The nearest metal to an H on metal at an O vacancy holding one H (charge -1; with two electrons trapped on metals) in amorphous oxide with a metal composition of In:Ga:Zn = 1:2:1 was studied in HSE06 ΔSCF on r²SCAN geometries (remark: not checked against measurements; a learned potential made the glass; some sites may ionize in a larger cell; some sites aren't minima in HSE06; some sites include a lasting rearrangement of the glass; most sites are probably less stable than at charge +1), where its 1σ of the Ga 2p CLS (N = 15 sites with Ga as that atom) equals 0.28 eV.